* alpha-Al2O3 in R-3c, Zn on Al's site next to interstitial H, charge -1, spin 1/2, about C3 symmetry: HSE06 (remark: this charge is never the stable one) net spin on all the Al atoms 0.01 electrons, net spin on all the H atoms 0.63 electrons, net spin on all the O atoms 0.33 electrons, net spin on all the Zn atoms 0.03 electrons